Q: What does DFT-r2SCAN give for α-Mg2C3?
A: The V/N is 13 Å³ per atom.

Q: What does SevenNet-0 (machine-learned potential) give for SrSn5Te6 in C2/m, no. 12?
A: The V/N is 34 Å³ per atom.

Q: What does PET-OMAD-S (machine-learned potential) give for CaYCu2Ge2 in P-3m1, no. 164?
A: The V/N is 19 Å³ per atom.

Q: What does SevenNet-l3i5 (machine-learned potential) give for Ga3AlAs2Sb2 in Cm, no. 8?
A: The V/N is 27 Å³ per atom.

Q: What does DFT-PBEsol give for La8N2P4BiSb in Amm2, no. 38?
A: The V/N is 28 Å³ per atom.

Q: What does DFT-r2SCAN give for CdHg3SSe3 in Amm2, no. 38?
A: The V/N is 29 Å³ per atom.

Q: What does PET-OMat-S (machine-learned potential) give for IrPt3Ni3 in R-3, no. 148?
A: The V/N is 13 Å³ per atom.

Task: estimate the DFT-r2SCAN result for TiNb5Co16Al2 in Fmmm.
Answer: V/N 12 Å³ per atom

Task: estimate the r2SCAN+D3(BJ) result for Cu2CdGeSSe3 in Cm, no. 8.
Answer: V/N 22 Å³ per atom

Task: estimate the DFT-r2SCAN result for CrCoNiPt in Pmmm, no. 47 (remark: doubtful).
Answer: V/N 12 Å³ per atom

Task: estimate the PET-OMat-S (machine-learned potential) result for CuHg3Co4S8 in R-3m, no. 166.
Answer: V/N 18 Å³ per atom

Q: What does SevenNet-0 (machine-learned potential) give for Pd2Te3 in R-3m?
A: The V/N is 25 Å³ per atom.